First-principles data

| formula | symmetry | method | result |
|---|---|---|---|
| cubic Ba$_4$Cu$_6$F$_{19}$ | I23 | r2SCAN+U | μ_0M_s 0.14 T; spin polarization of the density of states at the Fermi level -100 % |
| Rb2Pu2Br7 | Cmmm | r2SCAN+rVV10 | μ_0M_s 0.32 T; spin polarization of the density of states at the Fermi level 100 % |
| monoclinic Ag$_2$UV$_2$Se$_6$ | C2/m | r2SCAN | μ_0M_s 0.27 T |
| TiNi4Pd | F-43m | r2SCAN | μ_0M_s 0.19 T; spin polarization of the density of states at the Fermi level -52 % |
| monoclinic K$_2$CuFe(CN)$_6$ | C2/m | r2SCAN | μ_0M_s 0.047 T |
| hexagonal MnGaAm$_3$S$_7$ | P6$_3$ | r2SCAN | μ_0M_s 0.80 T; spin polarization of the density of states at the Fermi level 99 % |
| monoclinic CaMn$_3$O(PO$_4$)$_3$ | P2$_1$/m | r2SCAN+U | μ_0M_s 0.60 T |
| monoclinic K2UI2Cl4 | #12 | r2SCAN+U | μ_0M_s 0.069 T |